Within LAK + Landauer transport, C impurity at the bcc W Σ5 (310)[001] symmetric tilt GB (interstitial site, solute coverage 1.26 atoms/nm²) (remark: the same calculation in r2SCAN missed its lab check on pure metals' clean boundaries; may not be converged) is found to have a specific resistance added to the clean boundary's of 0.010 fΩ m², a specific resistance of 1.29 fΩ m², a mean electron reflection probability of 49.7 % and a Landauer conductance per area of 0.3850 ×10¹⁵ S/m². Within r2SCAN+rVV10, a wurtzite Al<sub>0.67</sub>Sc<sub>0.33</sub>N(0001) thin-film capacitor with its top and bottom Pt(111) electrodes shorted together (8 cation planes thick, ordered alloy with zigzag chains of the rarer cation, fcc Pt strained to fit the film, abrupt single-domain model, with Ga in place of all the outermost cations at its top interface, polarized toward the top interface, at the interface that the polarization points away from) (remark: not checked against measurements) is found to have an areal density of contacts from the film's N to the electrode's Pt of 10.9 per nm², a shortest length of contacts from the film's N to the electrode's Pt of 2.09 Å, a mean length of contacts from the film's N to the electrode's Pt of 2.12 Å, an areal density of contacts from the film's Sc to the electrode's Pt of 14.5 per nm², a shortest length of contacts from the film's Sc to the electrode's Pt of 2.67 Å and a mean length of contacts from the film's Sc to the electrode's Pt of 3.32 Å. the gas-phase dissociative electron attachment e⁻ + Ga(NH2)(NHtBu)2 → Ga(NHtBu)2 + NH2⁻ was studied in r2SCAN-D4//ωB97X-D3(BJ) (remark: not checked against measurements), where its thermochemical threshold energy at 0 K equals 2.96 eV. the reaction CHCCHCHCCH2C* → CCH2CCHCHCC* + H* on Ir(100) was studied in r2SCAN+rVV10//rev-vdW-DF2 (remark: the same calculation in rev-vdW-DF2 missed its lab check), where its activation barrier from the adsorbed reactant equals 0.97 eV. Within ωB97M-V/SMD//B3LYP-D4, the aqueous oxidation of the Si-Si bond of Si(OH)2-Si on an edge of a ten-atom cage cut from silicon and capped with H, as on a (100) face (a cluster model of silicon) by H2SO5 (3 further explicit waters, etchant at 1 mol/L, its parts already together, multistep oxidation) (remark: this method missed its lab check) is found to have a Gibbs energy barrier at 25 °C (largest rise from the reactants or any minimum reached first) of 80.0 kJ/mol and a log10 of the Eyring rate per bond in s⁻¹ (25 °C, 1 mol/L of preassociated etchant) of -1.2. Within r2SCAN+rVV10//rev-vdW-DF2, the SiCl<sub>4</sub>* → SiCl<sub>3</sub>* + Cl* step on Si-terminated NbSi<sub>2</sub>(10-12) at a CH<sub>3</sub>O precoverage of 3.9 nm⁻² (surface cell area 1.53 nm²) (remark: the same calculation in rev-vdW-DF2 missed its lab check on clean surfaces' barriers) is found to have an activation barrier from the adsorbed reactant of 0.52 eV, an energy of the transition state relative to the gas-phase reactant of 0.10 eV and an energy of the transition state less that on the clean surface, both relative to the gas of -0.02 eV. Si–Si bond rupture in aqueous medium with HF<sub>2</sub>⁻ as the etching species (silicon represented by the cluster Si(OH)<sub>3</sub>–Si(SiH<sub>3</sub>)<sub>3</sub>) (3 extra explicit H2O, [etchant] = 1 M, associative pathway) was studied in ωB97M-V/C-PCM//B3LYP-D4 (remark: this method missed its lab check), where its Gibbs energy of the product complex relative to the separated reactants (25 °C) equals -97.8 kJ/mol. Within r2SCAN, a substitutional nitrogen impurity at the sulfur site next to a substitutional tungsten impurity at the molybdenum site in molybdenite (molybdenum disulfide) (P6<sub>3</sub>/mmc, no. 194) (2H phase, at the experimental lattice parameters, q = -1) is found to have a Bader charge of Mo (mean over 2 atoms 2.4 Å from the defect's centre) of 1.39 e, a Bader charge of S (one atom 2.4 Å from the defect's centre) of -0.64 e, a Bader charge of S (mean over 2 atoms 2.6 Å from the defect's centre) of -0.67 e, a Bader charge of S (mean over 2 atoms 3.2 Å from the defect's centre) of -0.67 e, a Bader charge of Mo (mean over 2 atoms 3.3 Å from the defect's centre) of 1.25 e and a Bader charge of S (mean over 2 atoms 3.4 Å from the defect's centre) of -0.65 e. F on O's site next to N on O's site in monoclinic ZrO2 (P21/c) (charge -1, spin 1/2, on the O site with 4 Zr at a mean 2.21 Å and the O site with 3 Zr at a mean 2.09 Å, about C1 symmetry, nucleus: Zr with 7 O at 2.08 to 2.26 Å, 3.24 Å from the atom with the most spin) was studied in r2SCAN on HSE06 geometries, where its net spin on the atom (in its Voronoi cell) equals 0.168 electrons. O-deficient, La-doped monoclinic ZrO<sub>2</sub> (P21/c), 6.25% of cation sites holding La and 1.56% of O sites empty for charge neutrality (epitaxially strained to the (111) plane of the polar phase at +2% biaxial strain, in its own lowest-energy orientation, single Zr<sub>30</sub>La<sub>2</sub>O<sub>63</sub> SQS) was studied in r2SCAN (remark: not checked against measurements), where its energy relative to the polar Pca21 film equals -4.3 meV per formula unit. A substitutional beryllium impurity at the gallium site next to a vacancy on the nitrogen sublattice in hexagonal gallium nitride (charge 0, C3v symmetry, local vibrational mode: the 3rd highest of 3, in a phonon gap) was studied in PBEsol at r2SCAN's lattice (remark: its lab check passed, but had no case like this), where its harmonic wavenumber equals 424 cm-1. oxygen interstitial close to the amorphous HfO<sub>2</sub>/amorphous InGaZn<sub>4</sub>O<sub>7</sub> interface (within amorphous HfO<sub>2</sub>, 0.1 Å off interface 2, attached to 1 O in charge state q = +2, to 2 Hf and 1 In in charge state q = -2) was studied in r2SCAN (remark: one site in one model; a metastable level in HSE06; the glass itself may hold the carrier; the defect moves or rebonds away from this site; not converged with the cell's size; its depth differs with its charge; the same calculation in HSE06 missed its lab check), where its transition level above valence band of amorphous InGaZn4O7 (-1/-2) equals 0.20 eV. Within r2SCAN+rVV10 with HSE06 band edges, Rh on Al's site in In3AlAs4 (P-43m) (an ordered alloy) (remark: spin-orbit coupling matters here, and is left out; less sure for a partly filled d or f shell; a charge may not be stable) is found to have a transition level above valence band (+2/+1) of 0.23 eV and a transition level below conduction band (+2/+1) of 0.81 eV. an O vacancy with 2 N in place of 2 O beside it near the interface of orthorhombic HfO2(100) on amorphous SiO2 (0.3 Å deep in the o-phase HfO<sub>2</sub>, relative to interface 1) was studied in r2SCAN (remark: one site in one model; one charge is only metastable; the defect moves or rebonds away from this site; includes a wider rearrangement of the stack; the same calculation in HSE06 missed its lab check), where its transition level above valence band of orthorhombic HfO2 (0/-1) equals 4.92 eV. an O vacancy near the amorphous SiO<sub>2</sub>/β-Ga<sub>2</sub>O<sub>3</sub>(-201) interface (3.7 Å into β-Ga<sub>2</sub>O<sub>3</sub> from interface 1, site bonded to 3 Ga) was studied in HISS (remark: one site in one model; shallow levels aren't counted; a nearby site is lower; a lower state of another sort isn't counted), where its stable charge with the Fermi level at the VBM of β-Ga2O3 equals 2 e and its stable charge with the Fermi level at the CBM of β-Ga2O3 equals 0.00 e. A substitutional gallium impurity at the hafnium site next to interstitial hydrogen in ordered Hf<sub>0.5</sub>Zr<sub>0.5</sub>O<sub>2</sub> (Pc, no. 7) (polar orthorhombic phase, Hf and Zr in alternate (001) planes, charge +1, spin 1/2, about C1 symmetry, nucleus: Hf with 7 O at 2.02 to 2.23 Å, 2.02 Å from the atom with the most spin) was studied in HSE06 (remark: a lower, rearranged state exists; the isotropic part lacks core polarization), where its isotropic ¹⁷⁷Hf hyperfine coupling a equals -25.8 MHz and its axial ¹⁷⁷Hf hyperfine coupling b (A∥ = a + 2b) equals 0.66 MHz. Within r2SCAN, near-interface V_O, SiO<sub>2</sub> on Si-strained Si<sub>0.5</sub>Ge<sub>0.5</sub>(001) (2.0 Å into the amorphous SiO2 from interface 1, total charge 0, reaction: Si-Si + HF → Si-F + H-Si) (remark: one path at one site in one model; an end point may not be fully relaxed; more than one step, with one saddle converged; the path dips below its end; the products have a lower arrangement; only H's modes are counted; not checked against measurements) is found to have a zero-point correction to the forward barrier (with hydrogen) of -0.159 eV, a zero-point correction to the forward barrier (with deuterium) of -0.112 eV, a zero-point correction to the reverse barrier (with hydrogen) of -0.124 eV, a zero-point correction to the reverse barrier (with deuterium) of -0.088 eV, a zero-point correction to the reaction energy (with hydrogen) of -0.035 eV and a zero-point correction to the reaction energy (with deuterium) of -0.025 eV. the gas-phase ligand-exchange reaction WH<sub>2</sub>Br<sub>3</sub> + SiH<sub>4</sub> → WH<sub>3</sub>Br<sub>2</sub> + SiH<sub>3</sub>Br was studied in ωB97M-V//ωB97X-D3(BJ) (remark: not checked against measurements; strong spin-orbit coupling is left out), where its activation enthalpy at 298 K (from separated reactants, doublet path) equals 59.7 kJ/mol. Within LC-ωPBE-D3(BJ)/SMD//B3LYP-D4, the aqueous cleavage of the Ta-O bond of TaO(OH)2-OTaO(OH)2 (a cluster model of Ta2O5) by OH⁻ (no further explicit waters, etchant at 1 mol/L, hydrolysis) (remark: this method missed its lab check; rough, as its top isn't a saddle; the metal has fewer neighbors than in many solids, so may react far more easily than its film; the metal may hold too few waters; with so few waters the barrier may be far off; ωB97M-V's barriers on metals are below measured ones; forms with a further bridge, which can be much lower, were left out) is found to have a Gibbs energy barrier at 25 °C (largest rise from the reactants or any minimum reached first) of 71.8 kJ/mol and a log10 of the Eyring rate per bond in s⁻¹ (25 °C, 1 mol/L of etchant) of 0.2. Within PBEsol ΔSCF on r2SCAN+rVV10 geometries, a surface Ti atom (bonded to 5 N, and to Si of the adsorbate; 0.1 Å below the adsorbate-free surface's top heavy atom; one of 2 alike) beside the adsorbed product of the step Si2Cl6 → SiCl3* + SiCl3* (SiCl3 = trichlorosilyl) on bare TiN(100) (coverage 0.86 per nm²) (remark: its lab check passed, but had no case like this; the product may have lower forms) is found to have a core-level Ti 2p3/2 binding-energy shift (relative to the substrate's own line) of -0.03 eV. Within r2SCAN+rVV10, initially bare Cu(100), after adsorbing 1.0 S per nm² (1.01 nm² cell) is found to have a number of broken back bonds in the cell of 0. Within optB88-vdW//rev-vdW-DF2, the elementary step H<sub>2</sub>O* → OH* + H* on C<sub>6</sub>H<sub>6</sub>-covered Mo(321) with 1.2 preadsorbed C<sub>6</sub>H<sub>6</sub> per nm² (surface cell area 1.67 nm²) (remark: the same calculation in rev-vdW-DF2 missed its lab check on clean surfaces' barriers; the clean surface's cell may differ in width) is found to have an energy of the transition state less that on the clean surface, both relative to the gas of 0.04 eV. Mg_5 supported on non-terminated Ge(100) with a p(2×2) buckled-dimer structure (lowest-energy 3D or upright configuration) was studied in r2SCAN+rVV10 (remark: may include a change of the surface itself; an atom lies within the surface), where its shortest Mg-Mg distance within the cluster equals 2.89 Å, its shortest distance to a surface Ge atom equals 2.59 Å, its net Hirshfeld spin moment on the cluster equals 0.0 μB and its adhesion energy against the free cluster frozen in this shape (positive if bound) equals 8.12 eV. interstitial oxygen close to the interface of a-HfO<sub>2</sub> on 1L MoS<sub>2</sub> (0.4 Å into the monolayer MoS2 from interface 1, bonded to 3 Hf at charge +1, bonded to 3 Hf at charge -2) was studied in r2SCAN+rVV10 (remark: one site in one model; includes a wider rearrangement of the stack; the defect moves or rebonds away from this site; not converged with the cell's size; its depth differs with its charge; the same calculation in HSE06 missed its lab check), where its transition level above valence band of monolayer MoS2 (0/-2) equals 1.35 eV. Within r2SCAN + T-matrix, a substitutional arsenic impurity at the oxygen site in MgO (magnesium oxide) (Fm-3m, no. 225) (uncharged, spin magnetic moment 1 μ<sub>B</sub>) (remark: not checked against measurements; leaves out scattering by the defect's spin or reorientation) is found to have a lowest resonant phonon-scattering frequency (sharp or broad, from the scattering phase shifts) of 4.5 THz. Within HSE06, a substitutional calcium impurity at the gallium site next to interstitial hydrogen in β-gallium oxide (+1 charge state, spin-1/2, at the Ga site with 6 O neighbors at an average distance of 2.00 Å, near-C1 symmetry) is found to have a net spin on all the Ca atoms of 0.00 electrons, a net spin on all the Ga atoms of -0.01 electrons, a net spin on all the H atoms of 0.00 electrons and a net spin on all the O atoms of 1.02 electrons. A substitutional osmium impurity at the gallium site in 3C-gallium phosphide (charge 0, spin 1/2, about C3v symmetry, nucleus: Ga with 4 P at 2.36 to 2.37 Å, 3.93 Å from the atom with the most spin, mean of 3 alike) was studied in PBEsol on HSE06 geometries (remark: the isotropic part lacks core polarization), where its isotropic ⁶⁹Ga hyperfine coupling a equals 216 MHz and its axial ⁶⁹Ga hyperfine coupling b (A∥ = a + 2b) equals 8.15 MHz. Within r2SCAN+rVV10, a shorted capacitor of wurtzite Al0.67Sc0.33N (0001) between Mo(110) electrodes (8 cation planes thick, ordered alloy with zigzag chains of the rarer cation, bcc Mo strained to fit the film, single domain, with Mg in place of all the outermost cations at its top interface) (remark: not checked against measurements; an interface reacted; such voltages were far off in lab checks, mostly with the wrong sign) is found to have a built-in voltage (top electron barrier minus bottom, at zero displacement field) of 0.28 V. Within r2SCAN, amorphous indium tin oxide (In:Sn = 5:1 in atomic ratio) with interstitial hydrogen (18 sampled electron trap sites, E<sub>F</sub> at the CBM) (remark: a learned potential made the glass; not checked against measurements) is found to have a share of sites whose stable charge is +1 of 100 %. MgZnO<sub>2</sub> (Pmc2₁) with 6.25% Sb substitution for Zn (1.3×10²¹ cm⁻³) (ordered alloy, periodic neutral dopants, undoped r2SCAN lattice parameters, site sym. m, w/o SOC) was studied in HSE06 on r2SCAN geometries (remark: this method missed its lab check; another form is close in energy, and other methods may prefer it), where its rise of the absorption edge (undoped host with as many electrons in rigid bands) equals 1.117 eV, its optical effective mass (undoped host with as many electrons in rigid bands) equals 0.488 m_e and its unscreened plasma energy (undoped host with as many electrons in rigid bands) equals 1.93 eV. The reaction Si-O + H2S → Si-SH + H-O of one molecule with one Si-O bond in borophosphosilicate glass (Si<sub>28</sub>B<sub>6</sub>P<sub>4</sub>O<sub>75</sub>, B:P:Si = 3:2:14) (a single typical 1.62 Å bond between the attacked Si (bound to 4 O) and the leaving O (bound to 2 Si, bond angle 143°)) was studied in transition-state theory on r2SCAN+rVV10 (remark: not checked against measurements; the glass is a bond-switching model; rough, as the saddle's unstable mode wasn't resolved; no tunnelling or back reaction), where its log10 of the prefactor in s⁻¹ (including the zero-point term, 25 °C) equals 11.6, its log10 of the rate constant in s⁻¹ (once the molecule is beside the bond, 400 °C) equals -1.2, its log10 of the rate per bond in s⁻¹ (in equilibrium with the gas at 1 bar, 400 °C) equals -12.1, its log10 of the prefactor in s⁻¹ (including the zero-point term, 400 °C) equals 11.8, its log10 of the rate constant in s⁻¹ (once the molecule is beside the bond, 900 °C) equals 4.4 and its log10 of the rate per bond in s⁻¹ (in equilibrium with the gas at 1 bar, 900 °C) equals -4.9. N on O's site with added H near the interface of amorphous SiO2 on amorphous InGaZnO4 (1.1 Å into the amorphous InGaZnO4 from interface 2) was studied in HSE06 (remark: one site in one model; includes a wider rearrangement of the stack; an unsure charge correction; the passivant doesn't stay bonded at the defect; not checked against measurements), where its binding energy (positive if bound) relative to interstitial H 6.0 Å into the amorphous InGaZnO4 (Fermi level at the VBM of amorphous InGaZnO4) equals -1.00 eV and its binding energy (positive if bound) relative to interstitial H 6.0 Å into the amorphous InGaZnO4 (Fermi level at mid-gap of amorphous InGaZnO4) equals -1.00 eV.